{"compound": "LaYAl2O6", "space_group": "I-42m", "method": "rSCAN", "remark": "doubtful", "hole effective mass (harmonic mean over directions) [m0]": 1.165}
{"compound": "ordered Ge0.25Si0.75O2", "space_group": "C2/m", "system": "-1% uniaxial deformation along [001]", "method": "r2SCAN", "hole effective mass (harmonic mean over directions) [m0]": 1.240}
{"compound": "NaAuRe2O8", "space_group": "I-4", "system": "under 1.5 GPa", "method": "r2SCAN", "hole effective mass (harmonic mean over directions) [m0]": 4.529}
{"compound": "scotlandite (PbSO3)", "method": "PBEsol", "hole effective mass (harmonic mean over directions) [m0]": 2.676}
{"compound": "SnCdZn2O4", "space_group": "Pm", "method": "vdW-DF-C09", "remark": "doubtful", "hole effective mass (harmonic mean over directions) [m0]": 2.734}
{"compound": "double perovskite MgPb2TeO6", "space_group": "Fm-3m", "system": "+0.75% biaxial strain parallel to (001)", "method": "r2SCAN", "remark": "doubtful", "hole effective mass (harmonic mean over directions) [m0]": 0.684}
{"compound": "Ba2PbHfO6", "space_group": "P4/mmm", "method": "PBE", "remark": "doubtful", "hole effective mass (harmonic mean over directions) [m0]": 1.340}
{"compound": "AlB4P5", "space_group": "Fmm2", "method": "LDA", "remark": "doubtful: the gap is so narrow that the bands may be inverted", "hole effective mass (harmonic mean over directions) [m0]": 0.544}
{"compound": "InGa2AlO6", "space_group": "R3", "method": "RPBE", "remark": "doubtful", "hole effective mass (harmonic mean over directions) [m0]": 1.508}
{"compound": "Ge2Sc2STe4", "space_group": "Cm", "method": "PBEsol", "hole effective mass (harmonic mean over directions) [m0]": 0.287}
{"compound": "In2Al5Sb7", "space_group": "I-4m2", "method": "PBE+D3", "hole effective mass (harmonic mean over directions) [m0]": 0.137}
{"compound": "ordered AlAs0.875Sb0.125", "space_group": "Pm", "method": "r2SCAN", "hole effective mass (harmonic mean over directions) [m0]": 0.329}